Calculated properties

bare α-Al2O3(0001), ordered monolayer of the carboxylic acid C19H38O2 (R-COOH → RCOO* + H*, R = octadecyl, H* on a surface anion), 5.11 molecules per nm², 1 per cell by optB88-vdW on rev-vdW-DF2 geometries (remark: this kind of calculation missed its lab check; such changes were mostly too negative) -> ΔWF upon coating (vacuum-level offset, band bending not included) -0.44 eV
bare Cu(100), ordered monolayer of the phosphonic acid C12H11O3P (R-PO(OH)2 → RPO3H* + ½ H2, R = biphenyl-4-yl), 3.94 molecules per nm², 2 per cell by BEEF-vdW on rev-vdW-DF2 geometries (remark: this kind of calculation missed its lab check; such changes were mostly too negative) -> ΔWF upon coating -1.54 eV
bare W(110) substrate, ordered monolayer of the carboxylic acid C13H10O2 (R-COOH → RCOO* + ½ H2, R = biphenyl-4-yl), 2-molecule cell, 4.72 molecules/nm² by rev-vdW-DF2 (remark: this kind of calculation missed its lab check; such changes were mostly too negative) -> ΔWF upon coating -2.16 eV
bare Co(0001) substrate, ordered monolayer of the sulfonic acid C18H38O3S (R-SO3H → RSO3* + ½ H2, R = octadecyl), 1-molecule cell, 4.76 molecules/nm² by optB88-vdW on rev-vdW-DF2 geometries (remark: this kind of calculation missed its lab check; such changes were mostly too negative; noisy by about 0.05 eV) -> ΔWF upon coating -1.98 eV
(-111) face of bare monoclinic HfO2, ordered monolayer of the phosphonic acid C4H11O3P (R-PO(OH)2 → RPO3H* + H*, R = butyl, H* on a surface anion), 1-molecule cell, 2.29 molecules/nm² by BEEF-vdW on rev-vdW-DF2 geometries (remark: this kind of calculation missed its lab check; such changes were mostly too negative; protons moved, so the layer isn't quite the equation's product) -> ΔWF upon coating (vacuum-level offset, band bending not included) -1.24 eV
bare Mo(110) substrate, ordered monolayer of the phosphonic acid C18H39O3P (R-PO(OH)2 → RPO3* + H2, R = octadecyl), 1-molecule cell, 4.77 molecules/nm² by BEEF-vdW on rev-vdW-DF2 geometries (remark: this kind of calculation missed its lab check; such changes were mostly too negative) -> ΔWF upon coating -1.11 eV
bare Au(111) substrate, ordered monolayer of the thiol C8H18S (R-SH → RS* + ½ H2, R = octyl), 2-molecule cell, 5.49 molecules/nm² by r2SCAN+rVV10 on rev-vdW-DF2 geometries (remark: this kind of calculation missed its lab check; without the metal adatoms that real thiolates bind; such changes were mostly too negative; without the herringbone reconstruction) -> ΔWF upon coating -1.34 eV
bare Rh(111) substrate, ordered monolayer of the thiol C8H18S (R-SH → RS* + ½ H2, R = octyl), 2-molecule cell, 4.6 molecules/nm² by r2SCAN+rVV10 on rev-vdW-DF2 geometries (remark: this kind of calculation missed its lab check; such changes were mostly too negative) -> ΔWF upon coating -1.66 eV
(2×1) phase of H on Si(100) with all dimers doubly occupied (one H per dimer atom), ordered monolayer of the alkene C12H7F17 (Si-H* + R-CH=CH2 → Si-CH2CH2R*, R = 1H,1H,2H,2H-perfluorodecyl), 2-molecule cell, 3.38 molecules/nm² by rev-vdW-DF2 (remark: this kind of calculation missed its lab check; such changes were mostly too negative) -> ΔWF upon coating (vacuum-level offset, band bending not included) 0.66 eV
bare Ag(111), ordered monolayer of the thiol C11H24S (R-SH → RS* + ½ H2, R = undecyl), 3.97 molecules per nm², 2 per cell by BEEF-vdW on rev-vdW-DF2 geometries (remark: this kind of calculation missed its lab check; without the metal adatoms that real thiolates bind; such changes were mostly too negative) -> ΔWF upon coating -0.50 eV
(0001) face of α-quartz (SiO2) carrying 9.7 geminal silanol groups per square nanometre, ordered monolayer of the silanetriol C10H7F17O3Si (O-H* + R-Si(OH)3 → O-Si(OH)2R* + H2O, R = 1H,1H,2H,2H-perfluorodecyl), 1-molecule cell, 2.44 molecules/nm² by rev-vdW-DF2 (remark: this kind of calculation missed its lab check; such changes were mostly too negative; the silanes aren't cross-linked) -> ΔWF upon coating (vacuum-level offset, band bending not included) 0.87 eV
bare Ta(110) substrate, ordered monolayer of the phosphonic acid C10H6F17O3P (R-PO(OH)2 → RPO3H* + ½ H2, R = 1H,1H,2H,2H-perfluorodecyl), 2-molecule cell, 3.72 molecules/nm² by BEEF-vdW on rev-vdW-DF2 geometries (remark: this kind of calculation missed its lab check; such changes were mostly too negative) -> ΔWF upon coating -1.56 eV
bare anatase TiO2(101), ordered monolayer of the phosphonic acid C18H39O3P (R-PO(OH)2 → RPO3H* + H*, R = octadecyl, H* on a surface anion), 5.17 molecules per nm², 2 per cell by rev-vdW-DF2 (remark: this kind of calculation missed its lab check; such changes were mostly too negative; protons moved, so the layer isn't quite the equation's product) -> ΔWF upon coating (vacuum-level offset, band bending not included) -1.45 eV
(001) face of bare monoclinic WO3, ordered monolayer of the sulfonic acid C8H18O3S (R-SO3H → RSO3* + H*, R = octyl, H* on a surface anion), 2-molecule cell, 3.69 molecules/nm² by rev-vdW-DF2 (remark: this kind of calculation missed its lab check; such changes were mostly too negative) -> ΔWF upon coating (vacuum-level offset, band bending not included) -0.37 eV
unfunctionalized Cu2O(111), ordered monolayer of the thiol C10H5F17S (R-SH → RS* + H*, R = 1H,1H,2H,2H-perfluorodecyl, H* on a surface anion), 2-molecule cell, 2.15 molecules/nm² by rev-vdW-DF2 (remark: this kind of calculation missed its lab check; such changes were mostly too negative; a non-stoichiometric surface may be more stable; includes a rearrangement of the surface) -> ΔWF upon coating (vacuum-level offset, band bending not included) -0.72 eV
bare Pt(111) substrate, ordered monolayer of the thiol C18H38S (R-SH → RS* + ½ H2, R = octadecyl), 1-molecule cell, 5 molecules/nm² by rev-vdW-DF2 (remark: this kind of calculation missed its lab check; such changes were mostly too negative) -> ΔWF upon coating -2.47 eV
bare TiN(100), ordered monolayer of the amine C12H27N (R-NH2 → RNH2*, R = dodecyl), 3.2 molecules per nm², 2 per cell by rev-vdW-DF2 (remark: this kind of calculation missed its lab check; such changes were mostly too negative) -> ΔWF upon coating -1.61 eV
bare Ru(0001) substrate, ordered monolayer of the phosphonic acid C2H7O3P (R-PO(OH)2 → RPO3H* + ½ H2, R = ethyl), 2-molecule cell, 4.54 molecules/nm² by rev-vdW-DF2 (remark: this kind of calculation missed its lab check; such changes were mostly too negative) -> ΔWF upon coating -2.75 eV